## bare (010) surface of NiSi (space group Pnma, b < a and b < c), surface Ni atom (bonded to H and 4 Si, and to Si of the adsorbate; 0.1 Å above the adsorbate-free surface's top heavy atom) beside reacted SiH3Cl (split into SiH3 (on Ni and Si) and Cl (on Si)), adsorbed at an areal density of 0.89/nm²
RPBE ΔSCF on r²SCAN+rVV10 geometries results
remark: its lab check passed, but had no case like this; the thin slab distorts; the surface is metastable, as it has a lower form; its calibration, in a metal, may not carry over; other products may be lower
nickel 2p3/2 electron binding energy below the Fermi level after calibration against a single experimental peak: 853.23 eV

## clean NiAl(110), surface Ni atom (bonded to 6 Al and 4 Ni, and to I of the adsorbate; 0.1 Å below the adsorbate-free surface's top heavy atom; one of 2 alike) beside intact adsorbed SiH2I2, adsorbed at an areal density of 1.08/nm²
RPBE ΔSCF on r²SCAN+rVV10 geometries results
remark: its lab check passed, but had no case like this; partly dissociated, with a bond stretched by over 18%
nickel 2p3/2 electron binding energy below the Fermi level after calibration against a single experimental peak: 852.64 eV
ΔBE(Ni 2p3/2) vs. the substrate peak: -0.23 eV